[r²SCAN+rVV10] CoNbGe2 (P4/nmm): volume per atom = 14.6 Å^3/atom
[MS-B86bl] Cd2MgO4Zn (Pmmm, No. 47): volume per atom = 12.0 Å^3/atom
[DFT-PBEsol] O8SrV3 (C2/m, No. 12): volume per atom = 14.0 Å^3/atom
[PET-OMAD-S (machine-learned potential)] AuSbSn4 (C2/c, No. 15): volume per atom = 25.7 Å^3/atom
[DFT-r2SCAN] AgAuGe4P4 (P2/c, No. 13): volume per atom = 19.5 Å^3/atom
[DFT-PBEsol] Bi4Pd4Se3Te (R3, No. 146): volume per atom = 22.7 Å^3/atom
[rev-vdW-DF2] Pd4S (tetrapalladium sulfide) (P-42_1c, No. 114): volume per atom = 14.9 Å^3/atom
[r²SCAN+rVV10] Cu2NiTi5 (I4/mmm, No. 139): volume per atom = 14.4 Å^3/atom
[DFT-PBEsol] AgCaLaY (P4mm, No. 99): volume per atom = 29.4 Å^3/atom
[DFT-r2SCAN] Mg3RuPd2In2Ge (Amm2): volume per atom = 17.6 Å^3/atom
[SevenNet-l3i5 (machine-learned potential)] Ca2O4Zr (Pbam, No. 55): volume per atom = 13.7 Å^3/atom
[DFT-HSE06] La2S2Te (Fddd, No. 70): volume per atom = 34.7 Å^3/atom
[DFT-r2SCAN] ordered K0.5Na2.5As (Immm, No. 71): volume per atom = 30.9 Å^3/atom
[r²SCAN+D3(BJ)] Lu2O2Se (lutetium oxyselenide) (P6_3/mmc, No. 194): volume per atom = 16.0 Å^3/atom
[DFT-PBEsol] GeNdSc (I4/mmm, No. 139): volume per atom = 23.8 Å^3/atom
[DFT-HSE06] Cs2AgFeCl6 (Fm-3m) (remark: not the ground state): volume per atom = 28.0 Å^3/atom